{"compound": "monoclinic intermetallic Mn3Au11(20-1) surface", "space_group": "C2/m", "system": "terminated by a half layer of Au over a half layer of Au, a half layer of Au, Au, Au and Mn", "method": "r2SCAN meta-GGA", "work function [eV]": 4.72}
{"compound": "hexagonal hafnium telluride (HfTe)", "space_group": "P-6m2", "system": "(0001) surface plane, terminated by a half layer of Te over Hf", "method": "r2SCAN meta-GGA", "work function [eV]": 4.78}
{"compound": "SmPdSb", "space_group": "P63/mmc", "system": "(0001) surface, ending in half a plane of Sm over PdSb", "method": "r2SCAN meta-GGA", "work function [eV]": 2.09}
{"compound": "tetragonal intermetallic Nb2Al(100) surface", "space_group": "P42/mnm", "system": "terminated by Al over 2 Nb", "method": "r2SCAN meta-GGA", "work function [eV]": 4.30}
{"compound": "monoclinic Cu2HgS2SnTe2(001) surface", "space_group": "C2", "system": "terminated by a half layer of Te over Hg", "method": "r²SCAN+rVV10", "work function [eV]": 4.66}
{"compound": "cubic calcium silver nitride (Ca19Ag8N7)", "space_group": "Fm-3m", "system": "(100) surface plane, terminated by Ag4N over 5 Ca", "method": "r2SCAN meta-GGA", "work function [eV]": 2.84}
{"compound": "orthorhombic SSc2Si(010) surface", "space_group": "Cmcm", "system": "terminated by S over Sc", "method": "r2SCAN meta-GGA", "work function [eV]": 3.25}
{"compound": "hexagonal rhodium tin boride (Rh6Sn4B)", "space_group": "P63/mmc", "system": "(10-10) surface plane, terminated by Rh2Sn3 over 4 Rh", "method": "r2SCAN meta-GGA", "work function [eV]": 4.35}
{"compound": "skutterudite Ru4Sb12Sr(211) surface", "system": "terminated by Sb over Sb and SrRu2", "method": "r2SCAN meta-GGA", "work function [eV]": 4.19}
{"compound": "LaSn2", "space_group": "Cmmm", "system": "(001) surface, ending in half a plane of Sn over La2Sn", "method": "r2SCAN meta-GGA", "work function [eV]": 3.84}
{"compound": "cubic scandium aluminum oxide (Sc6Al2O)", "space_group": "Fm-3m", "system": "(110) surface plane, terminated by a half layer of Sc over Sc2Al2O", "method": "r2SCAN meta-GGA", "work function [eV]": 3.33}
{"compound": "trigonal strontium aluminum silicide (SrAl2Si2)", "space_group": "P-3m1", "system": "(0001) surface plane, terminated by a half layer of Sr over Si", "method": "r2SCAN meta-GGA", "work function [eV]": 1.75}
{"compound": "tetragonal barium zirconium ruthenium oxide (Ba3ZrRuO7)", "space_group": "I4mm", "system": "(101) surface plane, terminated by Ba over O, Ba and O", "method": "r2SCAN meta-GGA", "work function [eV]": 1.85}
{"compound": "hexagonal lanthanum tin carbide (La5Sn3C)", "space_group": "P63/mcm", "system": "(0001) surface plane, terminated by La3Sn3 over La2C", "method": "r2SCAN meta-GGA", "work function [eV]": 3.48}
{"compound": "V2AlC", "space_group": "R3m", "system": "(0001) surface, ending in V over C", "method": "r2SCAN meta-GGA", "work function [eV]": 4.82}
{"compound": "orthorhombic niobium tungsten boride (NbWB3)", "space_group": "Cmcm", "system": "(010) surface plane, terminated by W over B", "method": "r2SCAN meta-GGA", "work function [eV]": 4.17}